Task: estimate the r2SCAN result for BaLaPd2Sn4 (Amm2, no. 38).
Answer: average Ba Bader charge 1.25 e, average La Bader charge 1.55 e, average Pd Bader charge -0.95 e and average Sn Bader charge -0.22 e